Simulation summary

crystal  space group  system  functional  result  experiment
Sr<sub>6</sub>(O<sub>2</sub>)<sub>7</sub>  C2/m  -  DFT (r2SCAN)  ρ 4.31 g cm⁻³; decomposition energy ΔE<sub>d</sub> (compound minus competing phases) 13 meV atom⁻¹; cohesive energy per atom 4.40 eV per atom  -
CaHf5Pd  C2/m  -  DFT (r2SCAN)  ρ 10.71 g cm⁻³; decomposition energy ΔE<sub>d</sub> (compound minus competing phases) 59 meV atom⁻¹; DOS(E<sub>F</sub>) 0.68 per eV per atom  -
Li<sub>10</sub>Rh<sub>2</sub>H<sub>7</sub>  P-3m1  -  DFT-PBEsol  ρ 2.69 g cm⁻³; decomposition energy ΔE<sub>d</sub> (compound minus competing phases) 30 meV atom⁻¹; DOS(E<sub>F</sub>) 0.20 per eV per atom  -
Co<sub>7</sub>Rh  Fm-3m  -  DFT (r2SCAN)  ρ 9.39 g cm⁻³; cohesive energy per atom 4.80 eV per atom; DOS(E<sub>F</sub>) 0.725 per eV per atom  -
Cu<sub>2</sub>PF  P-1  -  r2SCAN+rVV10  ρ 5.69 g cm⁻³; decomposition energy ΔE<sub>d</sub> (compound minus competing phases) 65 meV atom⁻¹; cohesive energy per atom 4.03 eV per atom; DOS(E<sub>F</sub>) 0.26 per eV per atom  -
MgB<sub>12</sub>H<sub>9</sub>  P-3m1  -  DFT (r2SCAN)  ρ 1.16 g cm⁻³; decomposition energy ΔE<sub>d</sub> (compound minus competing phases) -15 meV atom⁻¹; cohesive energy per atom 4.68 eV per atom  -
BaZrSe<sub>3</sub> (barium zirconium selenide)  Cmc2<sub>1</sub>  -  r2SCAN+rVV10  ρ 5.47 g cm⁻³; decomposition energy ΔE<sub>d</sub> (compound minus competing phases) 74 meV atom⁻¹; cohesive energy per atom 5.15 eV per atom; DOS(E<sub>F</sub>) 0.02 per eV per atom  -
Cu<sub>2</sub>CrO<sub>5</sub>  I4<sub>1</sub>/a  -  DFT (r2SCAN)  ρ 4.66 g cm⁻³; cohesive energy per atom 4.40 eV per atom  -
FeS (ferrous sulfide)  P321  -  DFT (r2SCAN)  ρ 4.87 g cm⁻³; decomposition energy ΔE<sub>d</sub> (compound minus competing phases) 59 meV atom⁻¹; cohesive energy per atom 4.30 eV per atom  FeS (NiAs type, P63/mmc): cohesive energy 4.14 eV per atom; FeS (troilite, P-62c): density 4.84 g/cm³ (X-ray density)
NaMn2FeO4  Pmn21  -  r2SCAN+U  ρ 3.93 g cm⁻³; decomposition energy ΔE<sub>d</sub> (compound minus competing phases) 2 meV atom⁻¹  -
Sr<sub>2</sub>RuO<sub>5</sub>  P2<sub>1</sub>/c  -  DFT (r2SCAN)  ρ 5.06 g cm⁻³; decomposition energy ΔE<sub>d</sub> (compound minus competing phases) 36 meV atom⁻¹; cohesive energy per atom 5.15 eV per atom  -
NiPd<sub>3</sub>Au<sub>7</sub>  Cm  -  DFT (r2SCAN)  ρ 16.34 g cm⁻³; decomposition energy ΔE<sub>d</sub> (compound minus competing phases) 41 meV atom⁻¹; cohesive energy per atom 3.77 eV per atom; DOS(E<sub>F</sub>) 0.39 per eV per atom  -
In2TaO5  P-1  -  DFT (r2SCAN)  ρ 7.35 g cm⁻³; decomposition energy ΔE<sub>d</sub> (compound minus competing phases) 61 meV atom⁻¹; cohesive energy per atom 5.67 eV per atom  -
Lu<sub>7</sub>ZrFe<sub>8</sub>C<sub>8</sub>  P-4m2  -  DFT (r2SCAN)  ρ 8.78 g cm⁻³; cohesive energy per atom 5.92 eV per atom; DOS(E<sub>F</sub>) 0.203 per eV per atom  -
AlRuO<sub>4</sub>  P-42<sub>1</sub>m  -  DFT (r2SCAN)  ρ 5.44 g cm⁻³; decomposition energy ΔE<sub>d</sub> (compound minus competing phases) -9 meV atom⁻¹; cohesive energy per atom 5.53 eV per atom  -
Cu3Au-type MnPt<sub>3</sub>  -  -  DFT (r2SCAN)  ρ 17.80 g cm⁻³; decomposition energy ΔE<sub>d</sub> (compound minus competing phases) -41 meV atom⁻¹; cohesive energy per atom 5.58 eV per atom; DOS(E<sub>F</sub>) 0.72 per eV per atom  -
MnN (manganese mononitride)  P6<sub>3</sub>/mmc  -  r2SCAN+rVV10  ρ 6.24 g cm⁻³; decomposition energy ΔE<sub>d</sub> (compound minus competing phases) 234 meV atom⁻¹; cohesive energy per atom 4.56 eV per atom; DOS(E<sub>F</sub>) 0.18 per eV per atom  -
Ru2SiO7  P2221  -  r2SCAN+rVV10  ρ 5.08 g cm⁻³; decomposition energy ΔE<sub>d</sub> (compound minus competing phases) 33 meV atom⁻¹; cohesive energy per atom 5.45 eV per atom; DOS(E<sub>F</sub>) 0.05 per eV per atom  -
Zn<sub>2</sub>GaMoO<sub>5</sub>  P3m1  -  r2SCAN+U  ρ 6.04 g cm⁻³; decomposition energy ΔE<sub>d</sub> (compound minus competing phases) 23 meV atom⁻¹  -
GeSiSe4  I222  -  r2SCAN+rVV10  ρ 4.04 g cm⁻³; decomposition energy ΔE<sub>d</sub> (compound minus competing phases) 32 meV atom⁻¹; cohesive energy per atom 3.65 eV per atom  -
Cu<sub>2</sub>HfS<sub>3</sub>  Pnma  spin-unpolarized  r2SCAN+rVV10  ρ 6.25 g cm⁻³; cohesive energy per atom 5.05 eV per atom  -
LaBiRuO<sub>5</sub>  P-1  spin-unpolarized  r2SCAN+rVV10  ρ 8.27 g cm⁻³; cohesive energy per atom 5.53 eV per atom; DOS(E<sub>F</sub>) 0.304 per eV per atom  -
FeNiSi<sub>4</sub>  P4/mmm  -  DFT (r2SCAN)  ρ 4.93 g cm⁻³; decomposition energy ΔE<sub>d</sub> (compound minus competing phases) 29 meV atom⁻¹; cohesive energy per atom 4.95 eV per atom; DOS(E<sub>F</sub>) 0.34 per eV per atom  -
AlMo<sub>4</sub>N<sub>5</sub>  Pm  -  DFT (r2SCAN)  ρ 8.24 g cm⁻³; decomposition energy ΔE<sub>d</sub> (compound minus competing phases) 73 meV atom⁻¹; cohesive energy per atom 5.70 eV per atom; DOS(E<sub>F</sub>) 0.30 per eV per atom  -